the reaction Rh(CH2CHCHCH2)(Cp)* + O* → Rh(CH2CHCHCH2)* + cyclo[CH(O)CHCHCHCH]* on Rh(100); RPBE//rev-vdW-DF2 (remark: an adsorbate's ring lies on the surface, and has nearly left its metal; only an estimate, as no saddle converged); activation energy E_a (reference: reactants adsorbed separately) 1.04 eV